DFT results

Calculations on InGaZnO<sub>4</sub>:Hf (R3m) at a doping concentration of 4.9×10²⁰ cm⁻³ (4% of Zn replaced) (Ga and Zn ordered into separate layers, periodic impurities in the neutral charge state, lattice vectors from r2SCAN before doping, SOC off) with LAK on r2SCAN geometries (remark: not checked against measurements) yield an average energy above the valence band maximum of the Hf d level in the conduction band of 5.37 eV, an offset from the valence band maximum to the low-energy edge of the hafnium d resonance in the conduction band of 5.24 eV, a top of the Hf d states in the conduction band, measured from the valence band maximum of 5.45 eV, a Hf d-level occupancy (level in the CB) of 0.0 % and a Hf site-projected character of the CB-resonant Hf d state of 42 %.